| formula | space group | system | functional | result | experiment |
|---|---|---|---|---|---|
| half-Heusler ScNiSb | - | Pb at the Sb position (Pb_Sb), 1/8 substitution | PBE | substitution energy E_sub 1.50 eV | - |
| tetragonal platinum zinc oxide PtZnO₂ | P4/nmm, #129 | - | rev-vdW-DF2 | cell parameter a 4.001 Å; lattice parameter c 6.184 Å; D_calc 9.810 g/cm³; average distance from each atom to its closest neighbor 2.061 Å; mean interlayer distance 6.184 Å | - |
| hexagonal MgS (magnesium sulfide) | P6₃mc, #186 | - | HSE06@PBE | calculated bandgap 4.38 eV | - |
| trigonal Ge₂Sb₂S₅ | P3̄m1, #164 | 2D sheet, 2L | HSE06@PBE | calculated bandgap 0.77 eV | - |
| NiSn | Pnma | (010) surface, 9.5 Å film | PBEsol | average distance from each atom to its closest neighbor 2.524 Å; slab thickness d between the centres of the outermost atoms 7.750 Å; shortest nearest-neighbor distance 2.498 Å | - |
| C | Fd-3m | - | GFN1-xTB (tight binding) | compression modulus 530 GPa | bulk modulus 442 GPa (cubic, 298 K) |
| trigonal Ga₂NAs | P3m1, #156 | O at the N position (O_N) (site 2 of 2), 1/8 substitution | PBEsol | cell parameter a 3.646 Å; lattice parameter c 11.77 Å; average of the 4 shortest interatomic distances from the doping site 2.254 Å; change in average atomic volume 2.675 % | - |
| rhombohedral Ti₂C (dititanium carbide) | R3̄m, #166 | (112̄0) face, 6.2-Å-thick slab | PBE | near-Fermi-level density of states (DOS, window half-width ≈ 0.2 eV) 1.254 states/eV per atom | - |